| Crystal | Space group | Theory | Remark | Magnetization M [μB per atom] |
|---|---|---|---|---|
| Ca1 Pb1 Sr1 | Pnma | DFT-r2SCAN | - | 0.00 |
| Bi1 O4 Sc1 | P2/c | DFT-HSE06 | - | 0.00 |
| MgHgZn2S4 | I-42m | DFT-HSE06 | - | 0.00 |
| Mn1 Sn15 Te16 | Im-3m | r2SCAN+rVV10 | - | 0.00 |
| C1 Na1 O7 P1 Ti1 | P2$_{1}$ | r2SCAN+rVV10 | - | 0.00 |
| Ag1 As2 In3 Se2 | P-4m2 | HSE06+D3 | - | 0.00 |
| Ti6C5 | C2/m | r2SCAN+rVV10 | - | 0.00 |
| Co5 Os11 | P4/mmm | DFT-r2SCAN | the magnetic order is undecided | 0.00 |